Simulation summary

IrHgCl6 (space group #5) / r2SCAN+rVV10 / volume 24.9 Å³/atom
Sn3Au4CaBa2 (space group #115) / r2SCAN / volume 27.1 Å³/atom